DFT results

N segregated at the Σ5 (310)[001] symmetric tilt grain boundary in fcc Cu (0.81 nm² per solute atom) was studied in RPBE (remark: the same calculation in r2SCAN missed its lab check), where its minimum segregation energy over all sites, relative to an interstitial site in bulk Cu (negative if bound) equals -0.70 eV. Within HSE06-D3(BJ)//r2SCAN+rVV10, RuO4 adsorbed on a full inhibitor layer of CF3COOH (bound by CF3COOH + OH* → C2O2F3* + H2O; 3.4 per nm²) on a-SiO2 with an OH site density of 4.1 sites/nm² (surface cell area 1.45 nm²) (remark: not checked against measurements; one patch of a glass that a learned potential made; the slab has a lower form) is found to have a molecular E_ads, negative for exothermic adsorption of -0.39 eV. B19 MoPt was studied in RPBE + Boltzmann transport (remark: the same calculation in r2SCAN missed its lab check), where its ρ_ph along the a axis at 373 K equals 26.0 μΩ·cm, its ρ_ph along the b axis at 373 K equals 23.3 μΩ·cm, its electrical resistivity due to phonon scattering at 373 K, current along c equals 50.7 μΩ·cm and its average electrical resistivity over crystal directions at 373 K, phonon scattering only equals 29.6 μΩ·cm. SiH3N(C(CH3)(NCH(CH3)2))(CH(CH3)2)* → iPr-amd* + SiH3* on Co(0001) (iPr-amd: N,N'-diisopropylacetamidinate) was studied in rev-vdW-DF2 (remark: this method missed its lab check; the path may rise further; it probably has a faster way to split; only an estimate, as no saddle converged; further bonds break past the saddle), where its E_a from the adsorbed reactant equals 0.31 eV and its transition-state energy relative to the gas-phase reactant equals -0.21 eV. an isolated neutral He–V atom pair (lowest-energy state found, with respect to the isolated atoms) was studied in scalar-relativistic r2SCAN (remark: not checked against measurements), where its interatomic potential energy U(r) at r = 0.25 Å equals 730.6 eV, its interatomic potential energy U(r) at r = 0.3 Å equals 489.9 eV, its interatomic potential energy U(r) at r = 0.35 Å equals 337.3 eV and its interatomic potential energy U(r) at r = 0.4 Å equals 238.4 eV. Within scalar-relativistic Hartree-Fock, an isolated pair of neutral Al and Cl atoms (lowest electronic state found, classical scattering by the repulsive part of the potential, by centre-of-mass energy) (remark: not checked against measurements) is found to have a diffusion cross-section Q⁽¹⁾ at E = 100 eV of 3.08 Å², a diffusion cross-section Q⁽¹⁾ at E = 300 eV of 1.59 Å², a diffusion cross-section Q⁽¹⁾ at E = 1000 eV of 0.721 Å² and a diffusion cross-section Q⁽¹⁾ at E = 3000 eV of 0.294 Å². Within RPBE ΔSCF on r2SCAN+rVV10 geometries, an N atom (bonded to 2 C and Si, and to Rh of the surface) of intact adsorbed SiMe3(NMe2) on Rh(111) (clean surface) (surface coverage 1.01 nm⁻²) (remark: not checked against measurements) is found to have a N 1s binding energy plus the adsorbate-free surface's work function, minus the 1s binding energy of N bonded to 2 C and one Si in gas-phase Me3SiNMe2 of 0.53 eV. the reaction Al(acac)(CH3)* → Al(acac)* + CH3* on Al-terminated θ-CuAl2(001) (acac: acetylacetonate) was studied in rev-vdW-DF2 (remark: this method missed its lab check), where its E_a from the adsorbed reactant equals 1.41 eV. The initial uptake of tricarbonyl(2,3-dimethylbutadiene)ruthenium with no inhibitor on bare C54-TiSi2(001) versus methylated amorphous SiO2 (a model of SiOCH), with 2.8 Si-CH3 and 1.4 OH per nm² (precursor at 10 Pa) was studied in transition-state theory on optB88-vdW//r2SCAN+rVV10 (no better than guessing on published processes) (remark: r2SCAN+rVV10 missed its lab check on sticking probabilities; first steps on ideal surfaces, not a film's selectivity; one patch of a glass that a learned potential made; the limits are for a further step that takes 1 s or no time; the slab has a lower form; the slab may have a lower form; this approach missed its lab check on selectivity; uptake on SiOCH may be too low; uptake on TiSi2(001) may be too high), where its lower-bound log₁₀ uptake-rate ratio, TiSi2(001)/SiOCH, at 250 °C equals 9.7, its lower-bound log₁₀ uptake-rate ratio, TiSi2(001)/SiOCH, at 350 °C equals 9.2, its upper bound on log10(r_TiSi2(001)/r_SiOCH) at 250 °C equals 11.5 and its upper bound on log10(r_TiSi2(001)/r_SiOCH) at 350 °C equals 11.7. Within rev-vdW-DF2//r2SCAN+rVV10, the etch step (*Ge)2(*SiF)SiF + HF(g) → (*Ge)(*SiF)SiF2 + *GeH (HF breaking the Si-Ge back bond; Ge in place of two of the site's Si neighbours) on Si(100)-(2×1), with one F on each dimer atom (1.18 nm² cell) (remark: not checked against measurements) is found to have a reactant adsorption energy (negative if bound) of -0.33 eV and an energy of reaction (infinitely separated reactants to product) of -0.55 eV. thermal ALD of WSi2 on Si-terminated tetragonal WSi2(112) using WBr5 and then SiH2Cl2 (doses: 10 Pa for 2 s then 100 Pa for 10 s, with 5 s purges) was studied in a mean-field microkinetic model on rev-vdW-DF2 (worse than guessing on published processes) (remark: this model missed its lab check; growth from the precursor alone may be false; some by-products' volatility is assumed; saturation is unsure, as dense layers rebuild the surface; etching; that may be false, as this functional puts deposition too far uphill), where its net areal density of Si atoms added per cycle at 300 °C equals -1.6 atoms/nm² and its net areal density of W atoms added per cycle at 300 °C equals -0.79 atoms/nm². A C atom (bonded to 2 H and 2 C) of intact adsorbed (2,4-dimethylpentadienyl)(ethylcyclopentadienyl)ruthenium on Ru(0001) (clean surface) (surface coverage 0.99 nm⁻²) was studied in r2SCAN on r2SCAN+rVV10 geometries (remark: partly dissociated, with a bond stretched by over 18%), where its Bader charge on C in the ground state equals 0.06 e. The reaction SiCl4(g) → SiCl3* + Cl* (dissociative adsorption; SiCl3 goes to the Ge atom and Cl to the Si atom) at the two atoms of one dimer (bare Si and bare Ge) on otherwise hydrogen-terminated Si(001) 2x1 surface (2.36 nm² supercell) was studied in transition-state theory on r2SCAN+rVV10 (remark: this method missed its lab check on barriers), where its log10 of the rate coefficient in s⁻¹ for crossing the barrier out of the adsorbed state at 800 °C equals 10.2 and its log10 of the rate coefficient in s⁻¹ for crossing the barrier out of the adsorbed state at 1000 °C equals 10.5. Within GGA-PBEsol, the solute In on the (110) surface of Mo (Im-3m) (unreconstructed, with the step along [1-11], on the vicinal (5 4 -1) surface with terraces 11.5 Å wide, one In per 8.1 Å of step, with In in place of a step-edge Mo atom) is found to have a height h above the ideal (unrelaxed) step edge of 0.25 Å, a lateral distance from the unrelaxed step edge (positive towards the lower terrace) of 0.11 Å and a nearest In–Mo separation of 2.81 Å. the reaction Al(EtCp)* → Al* + (EtCp)* on Al-terminated RuAl(100) was studied in harmonic transition-state theory on rev-vdW-DF2 (remark: this method missed its lab check on barriers; DFT didn't follow the whole path), where its log10 k_fwd (s⁻¹) at 200 °C equals 9.9, its log10 k_fwd (s⁻¹) at 300 °C equals 10.2, its log10 k_fwd (s⁻¹) at 400 °C equals 10.4, its log10 of the site-normalized backward rate constant in s⁻¹ at unit coverages, 300 °C equals 6.6 and its base-10 logarithm of the reactive sticking coefficient at 300 °C equals -0.1. Within PBEsol at r2SCAN's lattice, interstitial F in 4H-SiC (P63mc) (4H polytype, charge -1, C3v symmetry) (remark: further local modes may be missing) is found to have an average distance between the defect F atom and 3 neighboring Si atoms of 1.877 Å. the reaction of aqueous HF with Si(GeH3)(SiH3)2-H (a cluster model of SiGe) that breaks the Si-H bond (associative attack at 1 molar etchant, with 3 more water molecules included explicitly) was studied in ωB97M-V/C-PCM//B3LYP-D4 (remark: this method missed its lab check), where its largest free energy barrier at 25 °C measured from the reactants or any preceding minimum equals 103.1 kJ/mol and its log10 of the Eyring rate constant per bond (s⁻¹) at 25 °C and 1 M etchant equals -5.3. a vacuum-separated HfO2 (010) slab containing 6 cation planes and constructed from the non-centrosymmetric orthorhombic structure (space group Pca2_1) (bulk P along [001], NH-substituted surfaces (2 O replaced per 26 Å² on each)) was studied in HSE06 on r2SCAN+rVV10 geometries (remark: not checked against measurements; sensitive to the arrangement of H; the k-mesh can miss a band edge), where its two-surface average ionization energy (IE) equals 6.10 eV, its average electron affinity (EA) of the top and bottom surfaces equals 1.65 eV and its calculated VBM–CBM gap (counting any surface states) equals 4.45 eV. the gas-phase ion-pair formation e⁻ + Ta(NtBu)(NMe2)3 → Ta(NtBu)(NMe2)2⁺ + NMe2⁻ + e⁻ was studied in r2SCAN-D4//ωB97X-D3(BJ) (remark: not checked against measurements), where its 0 K thermochemical threshold energy equals 9.18 eV. Within HSE06 ΔSCF on r2SCAN geometries, a Ga atom (with a share of the trapped electrons; neighbours O at 1.84, 1.86 and 1.91 Å; nearest metal Zn at 2.57 Å; 1.65 Å from the defect) at an O vacancy (charge 0; the missing O was bonded to 2 Ga and 1 Zn; nearest metals Zn at 1.6 Å, Ga at 1.6 Å, Ga at 1.6 Å, Ga at 3.1 Å and Ga at 3.3 Å) in a-In–Ga–Zn–O with cation ratio In:Ga:Zn = 1:2:1 (remark: not checked against measurements; a learned potential made the glass) is found to have a ΔE_B(Ga 2p) with respect to the pristine-film Ga average of -0.04 eV. Within r2SCAN with half a core hole, an O atom (neighbours Ga at 1.80 Å (which has 4 O), Zn at 1.92 Å (4 O), Zn at 1.98 Å (5 O)) in amorphous InGaZnO4 (defect-free, quenched sample 8, 1 eV broadening, energy scale calibrated to ZnO's measured peak) (remark: not checked against measurements; a learned potential made the glass) is found to have a maximum cross-section σ_max of the 1st of 2 O K-edge absorption peaks of 0.89 Mb and an O K-edge absorption cross section at the 2nd of 2 peaks of 0.75 Mb. The B self-interstitial (B_i) in zinc-blende boron nitride (charge 0, spin 1/2, about C2v symmetry, nucleus: B with 1 N at 1.28 Å and 2 B at 1.55 Å, part of the defect, 1.28 Å from the atom with the most spin) was studied in r2SCAN on HSE06 geometries (remark: in a test radical the isotropic part was over 25% off the all-electron value), where its isotropic ¹¹B hyperfine coupling constant equals -45.5 MHz and its axial part b of the boron-11 hyperfine tensor (where A∥ = a + 2b) equals 17.3 MHz. Within ωB97M-V//ωB97X-D3(BJ), H⁻ production by DEA to gas-phase MoH6 with MoH5 as the neutral fragment (remark: not checked against measurements) is found to have a 0 K thermochemical threshold energy of 1.77 eV. An O atom (bonded to 2 In and 2 Zn at 1.92 to 2.43 Å) in amorphous InZnO_x (In/Zn = 1/3) (melt-quench model no. 3, without defects) was studied in r²SCAN (remark: such values missed their lab check; a learned potential made the glass), where its C_Q(¹⁷O) equals -2.46 MHz and its quadrupole asymmetry parameter η equals 0.42. the reaction cyclo[C(CH2CH3)(SiH)CHCHCHCH]* → (EtCp)* + SiH* on Si-terminated IrSi(011) (axes b < a < c) was studied in r2SCAN+rVV10//rev-vdW-DF2 (remark: not checked against measurements), where its energy change of the surface reaction, each species adsorbed on its own equals 0.16 eV. antipolar orthorhombic HfO2 (Pbca) with 12.5 cat.% Y, 6.25 cat.% Ge and charge-compensating oxygen vacancies (3.12% of O sites) (zero pressure, one Hf26Y4Ge2O62 SQS) was studied in HSE06 on r2SCAN+rVV10 geometries (remark: not checked against measurements), where its ΔE relative to the polar Pca2_1 phase equals 4.2 meV per formula unit. Within optB88-vdW//rev-vdW-DF2, the elementary step SiCl2CH3* → CH3* + SiCl2* on Si-terminated RhSi(011) in the MnP structure (b < a < c setting) (remark: the same calculation in rev-vdW-DF2 missed its lab check) is found to have an E_a from the adsorbed reactant of 0.92 eV. Within transition-state theory on ωB97M-V//r2SCAN+rVV10, the reaction N-H* + Hf(NEtMe)4 → N-Hf(NEtMe)3* + HNEtMe (Hf(NEtMe)4 = tetrakis(ethylmethylamido)hafnium) at a full inhibitor layer of acetylacetone (enol) (bound by Hacac + NH2* → C5H7O2* + NH3; 3.4 per nm²) on a-Si3N4 with 4.3 NH2/nm² and 4.3 NH/nm² (in-plane cell area 1.16 nm², pressure of the gas 10 Pa) (remark: not checked against measurements; from a constrained structure, not a true saddle; its edge-sharing tetrahedra may be unusually reactive; one patch of a glass that a learned potential made; the final products' energy is unknown; the slab has a lower form; with estimated vibrations) is found to have a common logarithm of the net per-site reaction rate in s⁻¹ at 150 °C, competition from other reactions ignored of -83.8, a common logarithm of the net per-site reaction rate in s⁻¹ at 250 °C, competition from other reactions ignored of -68.7 and a common logarithm of the net per-site reaction rate in s⁻¹ at 350 °C, competition from other reactions ignored of -58.5. H interstitial in amorphous In2O3 was studied in HISS + transition-state theory with r2SCAN prefactors (remark: a learned potential made the glass; the activation energy is too high, to judge by measurements), where its SD over samples of the activation energy for defect diffusion (charge +1, 100–400 °C) equals 0.14 eV. the gas-phase reaction YCl3(NMe3) → YCl3 + NMe3 was studied in PBE0-D3(BJ) (remark: not checked against measurements), where its bond-breaking enthalpy at 298 K equals 163.5 kJ/mol and its ΔS of reaction at T = 298 K and p = 1 bar equals 162 J/(mol K). interstitial H in amorphous In-Ga-Zn oxide (In:Ga:Zn = 2:3:1) was studied in HSE (remark: a learned potential made the glass; not checked against measurements; in r2SCAN it would probably ionise first at some sites), where its σ(E_a,min) over sites for a single metal-to-metal H hop, q = -1 equals 0.36 eV. Within PBE0-D3(BJ), the gas-phase reaction HfCl2(NH2)2 → HfCl2(NH2) + NH2 is found to have a r(Hf-N), leaving ligand, reactant geometry of 1.999 Å, a summed Wiberg-Mayer bond order to the departing ligand of 1.11, a k_rel (relaxed force constant) of the bond undergoing dissociation of 353 N/m, a Σq_Bader over the atoms of the leaving ligand, reactant state of -0.57 e and an electronic dissociation energy to frozen fragments of 468 kJ/mol.